{"compound": "ZnLaLuSiO6", "space_group": "R3", "method": "SevenNet-0 (machine-learned potential)", "formation energy [eV/atom]": -2.9}
{"compound": "MgZn2O3", "space_group": "P-3m1", "method": "LAK", "remark": "doubtful: it includes the strain energy of another functional's geometry", "formation energy [eV/atom]": -2.1}
{"compound": "W₆RuCo", "space_group": "Pm3̄, No. 200", "method": "PET-OMat-S (machine-learned potential)", "formation energy [eV/atom]": 0.1}
{"compound": "Ca₂Pt₃Rh", "space_group": "R3̄m, No. 166", "method": "mBEEF", "formation energy [eV/atom]": -0.9}
{"compound": "YAu₂AgGa₂", "space_group": "P3̄m1, No. 164", "method": "AM05", "formation energy [eV/atom]": -0.5}
{"compound": "Rb2SnF2Cl4", "space_group": "C2/m", "method": "WC", "remark": "doubtful: it includes the strain energy of another functional's geometry", "formation energy [eV/atom]": -1.9}
{"compound": "NaLiTe", "space_group": "P42/mmc", "method": "PET-MAD-S 1.6 (machine-learned potential)", "formation energy [eV/atom]": -1.1}
{"compound": "GaAl₂Sb₃", "space_group": "Pmn2₁, No. 31", "method": "revTPSS", "remark": "doubtful: it includes the strain energy of another functional's geometry", "formation energy [eV/atom]": -0.1}
{"compound": "Rb₂SiP₂", "space_group": "Ibam, No. 72", "method": "DFT (PBEsol)", "formation energy [eV/atom]": -0.5}
{"compound": "IrPtRu₂Ni₄Si₄", "space_group": "I4mm, No. 107", "method": "PET-OMat-S (machine-learned potential)", "formation energy [eV/atom]": -0.5}
{"compound": "MgZrIrCo", "space_group": "F4̄3m, No. 216", "method": "PET-OMat-S (machine-learned potential)", "formation energy [eV/atom]": -0.5}
{"compound": "BaRhIrSn₂", "space_group": "I4̄m2, No. 119", "method": "r2SCAN+rVV10+SOC", "formation energy [eV/atom]": -0.6}
{"compound": "ZrTiMoN₃", "space_group": "P312, No. 149", "method": "PET-OMat-S (machine-learned potential)", "formation energy [eV/atom]": -1.1}
{"compound": "In5N2AsSb2", "space_group": "Cm", "method": "SCAN+rVV10", "remark": "doubtful: it includes the strain energy of another functional's geometry", "formation energy [eV/atom]": 0.0}
{"compound": "TiVCu2Ge4", "space_group": "P4mm", "method": "DFT (PBEsol)", "formation energy [eV/atom]": -0.3}
{"compound": "Al₃Pt", "space_group": "Pm3̄m, No. 221", "method": "MS-B86bl", "formation energy [eV/atom]": -0.5}